ordered In$_{0.5}$AlGa$_{0.5}$O$_3$ (R3, #146) by MACE-MPA-0 (machine-learned potential) → shear modulus (Hill average) 98.40 GPa, Young's modulus (Hill average) 252.1 GPa, elastic constant C11 364.6 GPa, elastic constant C12 155.0 GPa, elastic constant C13 102.9 GPa, elastic constant C33 297.5 GPa
tungsten molybdenum silicide W$_2$MoSi$_6$ (C2/m, #12) by PET-MAD-S 1.6 (machine-learned potential) → shear modulus (Hill average) 173.0 GPa, Young's modulus (Hill average) 402.8 GPa, Poisson's ratio (Hill average) 0.164, longitudinal speed of sound in a polycrystal 7.008 km/s, transverse speed of sound in a polycrystal 4.443 km/s, elastic Debye temperature 614.0 K